Computed values

Within ωB97X-D3(BJ), the reaction of BBr2F with HF to form BBrF2 and HBr in the gas phase is found to have a B-F distance (new bond in the first product) of 1.32 Å, a B-F Mayer bond order (new bond in the first product) of 1.27, a Hirshfeld charge on the B in the first product of 0.32 e, a H-Br distance (new bond in the second product) of 1.42 Å and a H-Br Mayer bond order (new bond in the second product) of 0.99.